Computed values

Compound & Space group & System & Functional & Result \\
\hline
Ga$_3$BP$_4$ & P-4m2 & - & LDA & volume 17 Å^3/atom \\
CuHg$_2$GaTe$_4$ & I-4 & - & GAM & calculated E$_g$ 0.0 eV \\
lanthanum niobate & I4$_1$/a & -0.8% isotropic strain within the (001) plane & WC & energy difference ΔE with respect to the unstrained lattice 1.444 meV per atom; mean biaxial stress (tension positive) -2.075 GPa \\
Pt$_2$S$_2$SeTe & Pm & applied [010]–[100] shear of +0.75% & HSE06+D3(BJ) & average DOS within approximately ±0.2 eV of the Fermi level 0.115 states/eV per atom; energy difference ΔE with respect to the unstrained lattice 0.236 meV per atom; tangential stress 0.508 GPa \\